Computed values

CaPdAg4 (F-43m, No. 216)
functional: r²SCAN
remark: metallic, and in good metals electrons carry most of the heat
Wiedemann–Franz electronic thermal conductivity at 300 K: 48 W/mK
Pugh's ductility index (B/G): 2.87
longitudinal elastic wave velocity (vl): 3.87 km s⁻¹
transverse sound velocity: 1.89 km s⁻¹
mean sound velocity vm: 2.12 km s⁻¹
Debye temp.: 236 K
minimum phonon thermal conductivity: 0.59 W/mK

Mg3RhAu2In3 (P-62m, No. 189)
functional: r²SCAN
remark: metallic, and in good metals electrons carry most of the heat
Wiedemann–Franz electronic thermal conductivity at 300 K: 51 W/mK
Pugh's ductility index (B/G): 2.80
longitudinal elastic wave velocity (vl): 3.75 km s⁻¹
transverse sound velocity: 1.84 km s⁻¹
mean sound velocity vm: 2.07 km s⁻¹
Debye temp.: 230 K
minimum phonon thermal conductivity: 0.57 W/mK

Pd4AgAl5 (P4/mmm)
functional: r²SCAN
remark: metallic, and in good metals electrons carry most of the heat
Wiedemann–Franz electronic thermal conductivity at 300 K: 84 W/mK
Pugh's ductility index (B/G): 2.88
longitudinal elastic wave velocity (vl): 5.44 km s⁻¹
transverse sound velocity: 2.65 km s⁻¹
mean sound velocity vm: 2.98 km s⁻¹
Debye temp.: 363 K
minimum phonon thermal conductivity: 1.0 W/mK

TbNiAl2 (Cmcm, No. 63)
functional: r²SCAN
remark: metallic, and in good metals electrons carry most of the heat
Wiedemann–Franz electronic thermal conductivity at 300 K: 33 W/mK
Pugh's ductility index (B/G): 1.57
longitudinal elastic wave velocity (vl): 5.32 km s⁻¹
transverse sound velocity: 3.12 km s⁻¹
mean sound velocity vm: 3.46 km s⁻¹
Debye temp.: 395 K
minimum phonon thermal conductivity: 0.94 W/mK

Hf2TaSi2 (P4/mbm)
functional: r²SCAN
remark: metallic, and in good metals electrons carry most of the heat
Wiedemann–Franz electronic thermal conductivity at 300 K: 47 W/mK
Pugh's ductility index (B/G): 1.43
longitudinal elastic wave velocity (vl): 5.42 km s⁻¹
transverse sound velocity: 3.26 km s⁻¹
mean sound velocity vm: 3.60 km s⁻¹
Debye temp.: 416 K
minimum phonon thermal conductivity: 1.0 W/mK

Sc3S2 (R-3m)
functional: r²SCAN
remark: metallic, and in good metals electrons carry most of the heat
Wiedemann–Franz electronic thermal conductivity at 300 K: 8.3 W/mK
Pugh's ductility index (B/G): 1.83
longitudinal elastic wave velocity (vl): 6.73 km s⁻¹
transverse sound velocity: 3.78 km s⁻¹
mean sound velocity vm: 4.21 km s⁻¹
Debye temp.: 465 K
minimum phonon thermal conductivity: 1.1 W/mK

Zr4TiAg (P4/mmm)
functional: r²SCAN
remark: metallic, and in good metals electrons carry most of the heat
electronic contribution to the thermal conductivity (WF law, PBEsol, 300 K): 8.2 W/mK
Pugh's ductility index (B/G): 2.92
longitudinal elastic wave velocity (vl): 4.60 km s⁻¹
transverse sound velocity: 2.23 km s⁻¹
mean sound velocity vm: 2.51 km s⁻¹
Debye temp.: 269 K
minimum phonon thermal conductivity: 0.65 W/mK

ZrNb2C2 (Immm, No. 71)
functional: r²SCAN
remark: metallic, and in good metals electrons carry most of the heat
Wiedemann–Franz electronic thermal conductivity at 300 K: 42 W/mK
Pugh's ductility index (B/G): 1.51
longitudinal elastic wave velocity (vl): 7.38 km s⁻¹
transverse sound velocity: 4.37 km s⁻¹
mean sound velocity vm: 4.84 km s⁻¹
Debye temp.: 596 K
minimum phonon thermal conductivity: 1.5 W/mK

Mg4CuZn (I422, No. 97)
functional: r²SCAN
remark: metallic, and in good metals electrons carry most of the heat
Wiedemann–Franz electronic thermal conductivity at 300 K: 130 W/mK
Pugh's ductility index (B/G): 2.74
longitudinal elastic wave velocity (vl): 4.98 km s⁻¹
transverse sound velocity: 2.47 km s⁻¹
mean sound velocity vm: 2.77 km s⁻¹
Debye temp.: 312 K
minimum phonon thermal conductivity: 0.79 W/mK

Rh4AlSi3 (R3, No. 146)
functional: r²SCAN
remark: metallic, and in good metals electrons carry most of the heat
Wiedemann–Franz electronic thermal conductivity at 300 K: 8.0 W/mK
Pugh's ductility index (B/G): 2.55
longitudinal elastic wave velocity (vl): 6.31 km s⁻¹
transverse sound velocity: 3.20 km s⁻¹
mean sound velocity vm: 3.59 km s⁻¹
Debye temp.: 453 K
minimum phonon thermal conductivity: 1.3 W/mK

Bi2AsTe (R-3m, No. 166)
functional: r2SCAN+rVV10
remark: metallic, and in good metals electrons carry most of the heat
Wiedemann-Franz electronic thermal conductivity κel at 300 K in PBEsol with spin-orbit coupling: 26 W/mK
Pugh's ductility index (B/G): 4.33
longitudinal elastic wave velocity (vl): 3.05 km s⁻¹
transverse sound velocity: 1.28 km s⁻¹
mean sound velocity vm: 1.45 km s⁻¹
Debye temp.: 139 K
minimum phonon thermal conductivity: 0.33 W/mK

SrPdAgSi2 (I-4m2, No. 119)
functional: r²SCAN
remark: metallic, and in good metals electrons carry most of the heat
Wiedemann–Franz electronic thermal conductivity at 300 K: 46 W/mK
Pugh's ductility index (B/G): 2.01
longitudinal elastic wave velocity (vl): 5.04 km s⁻¹
transverse sound velocity: 2.75 km s⁻¹
mean sound velocity vm: 3.07 km s⁻¹
Debye temp.: 341 K
minimum phonon thermal conductivity: 0.82 W/mK

A15 Mo3Ga
functional: r²SCAN
remark: metallic, and in good metals electrons carry most of the heat
Wiedemann–Franz electronic thermal conductivity at 300 K: 29 W/mK
Pugh's ductility index (B/G): 1.92
longitudinal elastic wave velocity (vl): 6.47 km s⁻¹
transverse sound velocity: 3.59 km s⁻¹
mean sound velocity vm: 4.00 km s⁻¹
Debye temp.: 482 K
minimum phonon thermal conductivity: 1.2 W/mK

TiP-type HfP
functional: r²SCAN
remark: metallic, and in good metals electrons carry most of the heat
Wiedemann–Franz electronic thermal conductivity at 300 K: 26 W/mK
Pugh's ductility index (B/G): 1.69
longitudinal elastic wave velocity (vl): 5.31 km s⁻¹
transverse sound velocity: 3.06 km s⁻¹
mean sound velocity vm: 3.39 km s⁻¹
Debye temp.: 386 K
minimum phonon thermal conductivity: 0.93 W/mK

shandite-type Ni3Sn2S2 (R-3m)
functional: r²SCAN
remark: metallic, and in good metals electrons carry most of the heat
Wiedemann–Franz electronic thermal conductivity at 300 K: 20 W/mK
Pugh's ductility index (B/G): 2.06
longitudinal elastic wave velocity (vl): 4.42 km s⁻¹
transverse sound velocity: 2.40 km s⁻¹
mean sound velocity vm: 2.68 km s⁻¹
Debye temp.: 314 K
minimum phonon thermal conductivity: 0.80 W/mK

ZrTiAg (I4mm, No. 107)
functional: r²SCAN
remark: metallic, and in good metals electrons carry most of the heat
Wiedemann–Franz electronic thermal conductivity at 300 K: 31 W/mK
Pugh's ductility index (B/G): 2.43
longitudinal elastic wave velocity (vl): 4.95 km s⁻¹
transverse sound velocity: 2.55 km s⁻¹
mean sound velocity vm: 2.86 km s⁻¹
Debye temp.: 318 K
minimum phonon thermal conductivity: 0.78 W/mK